At the r²SCAN+rVV10 level, a surface Si atom (bonded to Si and Ge, and to 2 F of the adsorbate; level with the adsorbate-free surface's top heavy atom) beside reacted SF6 (split into F4S (with no bond to the surface) and 2 × F (on Si)) on hydrogen-passivated Si0.5Ge0.5(100)-2×1 surface (one H on each dimer atom) (coverage 0.82 per nm²) (remark: one random arrangement of the alloy; other products may be lower) shows a Si-Si bond distance of 2.34 Å, a r(Si-Ge) of 2.38 Å, a shortest Si–F_ads bond distance of 1.60 Å and a d_max(Si–F_ads) of 1.61 Å.
At the r²SCAN+rVV10 level, a surface Si atom (bonded to 2 Si, and to 2 O of the adsorbate; 0.7 Å above the adsorbate-free surface's top heavy atom) beside reacted H2O2 (split into 2 × OH (on Si)) on H–Si(111) (one Si–H bond per top-layer atom) (coverage 0.87 per nm²) (remark: other products may be lower) shows a Si-Si bond distance of 2.38 Å, a shortest Si–O_ads bond distance of 1.65 Å and a d_max(Si–O_ads) of 1.66 Å.
At the r²SCAN+rVV10 level, a surface Si atom (bonded to Si and 4 Ti, and to Si of the adsorbate; 0.2 Å above the adsorbate-free surface's top heavy atom) beside reacted SiMe3Cl (split into C3H9Si (on Si and Ti) and Cl (on Ti)) on clean C54-TiSi2(001) (coverage 0.64 per nm²) (remark: the thin slab distorts; the surface is metastable, as it has a lower form; other products may be lower) shows a Si-Si bond distance of 2.56 Å, a d_min(Si–Ti) of 2.65 Å, a Si-Ti bond length (max) of 2.88 Å and a silicon–silicon bond length to the adsorbed species of 2.36 Å.